At the SevenNet-l3i5+D3(BJ) (machine-learned potential) level, BaSrF2Cl2 (Imma) shows an enthalpy of formation of -3.42 eV per atom.
At the PET-MAD-S 1.6 (machine-learned potential) level, the (110) face of germanium (Ge) (Ia-3, no. 206) (9.7 Å film with H-terminated surfaces) shows a surface formation energy with respect to the bulk and H2 molecules of 0.464 J/m².
At the MACE-MPA-0+D3(BJ) (machine-learned potential) level, ZrMg4GeO8 (I-4, no. 82) shows a bulk modulus of 89 GPa.
According to r2SCAN, arsenic at the germanium position (As(Ge)) (site 1 of 12) in Ge3C (Cm, no. 8) (substitution level 1/36) has a mean density of states in a window of roughly ±0.4 eV centred on EF of 0.117 states/eV per atom.
According to PBEsol, a neutral boron monovacancy (V(B)) in KBBF (Be2KBO3F2) (36-atom supercell, elemental reference states) (remark: doubtful: it includes the strain energy of another functional's geometry) has a defect formation enthalpy ΔHf of 11.61 eV.
At the PBEsol level, a neutral hafnium monovacancy (V(Hf)) (next to 1 S and 5 Se) in a sheet of HfSSe (27-atom supercell, elemental reference states) (remark: doubtful: it includes the strain energy of another functional's geometry) shows a defect formation enthalpy ΔHf of 5.94 eV.
Measurements on TiO2 (P42/mnm) find a smallest direct gap of 3.2 eV (rutile). According to HSEsol, rutile titanium(IV) oxide has a calculated lowest direct bandgap of 3.336 eV.
At the LDA level, the Au2Ti (110) surface (I4/mmm, no. 139) (9.7 Å thick layer) shows a calculated VBM–CBM gap of 0.00 eV.